Computed values

When a free-standing (010) film of 5 cation layers cut from polar orthorhombic (Pca21) HfO2 (polar axis c, bare) is calculated with LDA on r2SCAN+rVV10 geometries (remark: not checked against measurements), the energy of the parent bulk crystal relative to the bulk monoclinic (P21/c) phase is 48.6 meV per cation.

When a vacuum-separated ZrO<sub>2</sub> (101) slab containing 12 cation planes and constructed from the non-centrosymmetric orthorhombic structure (space group Pca2_1) (bare slab, polar direction along c, face labels follow the polarization of the bulk-truncated structure) is calculated with PBEsol on r2SCAN+rVV10 geometries (remark: not checked against measurements), the energy of the parent bulk crystal relative to the bulk monoclinic (P21/c) phase is 52.3 meV per cation.

We ran r2SCAN on r2SCAN+rVV10 geometries on a free-standing (111) film of 3 cation layers cut from non-polar orthorhombic (Pbcn) Hf0.5Zr0.5O2 (indexed on a 4.9 × 5.7 × 5.2 Å cell, Hf and Zr in alternate planes, bare) (remark: not checked against measurements) and found that its energy of the parent bulk crystal relative to the bulk monoclinic (P21/c) phase is 107.4 meV per cation.